formula	space group	functional	result
SrRuSb2	P4/nmm, #129	r2SCAN+rVV10	shortest Ru–Sb bond length 2.59 Å; shortest Sb–Sb bond length 3.10 Å; shortest Sr–Sb bond length 3.39 Å
Ca3CuGa3	C2/m, #12	r2SCAN	average Bader volume of Ca 15.5 Å³; average Bader volume of Cu 21.5 Å³; average Bader volume of Ga 31.7 Å³
SrNpN3	C2/m, #12	r2SCAN	hole mass parallel to the c-axis 0.26 m_0; effective mass of holes in the b direction 0.27 m_0
Nd2V2O4(SeO3)4·H2O	C2/c	r2SCAN	average Bader volume of Nd 15.7 Å³; average Bader volume of V 6.9 Å³; average Bader volume of H 2.5 Å³; average Bader volume of Se 15.2 Å³; average Bader volume of O 14.6 Å³